DFT results

ZrRhGa (space group No. 194) was studied in r²SCAN, where its crystallographic density D_x equals 8.860 g cm⁻³, its average nearest-neighbor distance equals 2.674 Å, its lattice constant a equals 4.458 Å, its lattice constant c equals 5.747 Å and its closest interatomic contact involving rhodium equals 2.574 Å. Within GGA-PBEsol, Hf4FeZn (space group No. 123) is found to have a crystallographic density D_x of 12.88 g cm⁻³, an average nearest-neighbor distance of 2.792 Å, a lattice constant a of 3.142 Å, a lattice constant c of 10.91 Å and an average first-shell bond length around the Hf site of 2.997 Å. CoNi12Ag3 (space group No. 123) was studied in r²SCAN, where its crystallographic density D_x equals 9.598 g cm⁻³, its average nearest-neighbor distance equals 2.513 Å, its lattice constant a equals 3.624 Å, its lattice constant c equals 14.32 Å and its average nearest-neighbor distance at the 12-coordinate Ag site equals 2.579 Å. Cd2Mn2SeTe3 (space group P3m1) was studied in r²SCAN, where its crystallographic density D_x equals 5.168 g cm⁻³, its average nearest-neighbor distance equals 2.722 Å, its lattice constant a equals 4.493 Å, its lattice constant c equals 14.63 Å and its average nearest-neighbor distance at the 4-coordinate Mn site equals 2.714 Å. Within r²SCAN, Ru3Cu2 (space group No. 166) is found to have a crystallographic density D_x of 10.98 g cm⁻³, an average nearest-neighbor distance of 2.599 Å, a lattice constant a of 2.648 Å, a lattice constant c of 32.15 Å and an average nearest-neighbor distance at the 12-coordinate Ru site of 2.635 Å. NpMn2 (space group No. 227) was studied in GGA-PBEsol (remark: doubtful: the run may have ended in a false, metastable or unconverged electronic or spin state), where its crystallographic density D_x equals 14.55 g cm⁻³, its average nearest-neighbor distance equals 2.549 Å, its lattice constant a equals 6.817 Å and its average nearest-neighbor distance at the 6-coordinate Mn site equals 2.410 Å. AlTa4W5 (space group No. 123) was studied in r²SCAN, where its crystallographic density D_x equals 16.73 g cm⁻³, its average nearest-neighbor distance equals 2.770 Å, its lattice constant a equals 3.281 Å, its lattice constant c equals 15.41 Å and its average nearest-neighbor distance at the 8-coordinate Al site equals 2.688 Å. Within HSE06, Y5AgSe8 (space group No. 82) is found to have a crystallographic density D_x of 6.006 g cm⁻³, an average nearest-neighbor distance of 2.842 Å, a lattice constant a of 8.670 Å, a lattice constant c of 8.711 Å and an average nearest-neighbor distance at the 8-coordinate Y site of 3.003 Å. TiTaO4 (space group No. 30) was studied in r²SCAN, where its crystallographic density D_x equals 7.191 g cm⁻³ and its average nearest-neighbor distance equals 1.954 Å. BeCd2Te3 (space group No. 36) was studied in r²SCAN, where its crystallographic density D_x equals 5.613 g cm⁻³, its average nearest-neighbor distance equals 2.581 Å, its lattice constant a equals 13.23 Å, its b equals 7.650 Å, its lattice constant c equals 7.211 Å and its average nearest-neighbor distance at the 4-coordinate Cd site equals 2.838 Å. Within HSE06, Mg2SnS4 (space group No. 36) is found to have a crystallographic density D_x of 3.461 g cm⁻³, an average nearest-neighbor distance of 2.518 Å, a lattice constant a of 3.691 Å, a b of 12.33 Å, a lattice constant c of 12.46 Å and an average first-shell bond length around the S site of 2.579 Å. Experiment gives Mg2SnS4 (orthorhombic, Pnma) a density of 3.237 g/cm³ (single crystal, calculated from X-ray cell). TiIrCu4 (space group No. 216) (biaxial ε_∥ = +1.2%, (001) plane) was studied in r²SCAN, where its crystallographic density D_x equals 10.85 g cm⁻³, its average nearest-neighbor distance equals 2.493 Å, its shortest bond length from Cu to its first coordination sphere equals 2.362 Å, its first-shell Cu bond distance (max.) equals 2.394 Å and its relative change in the (001) interplanar spacing equals -1.026 %.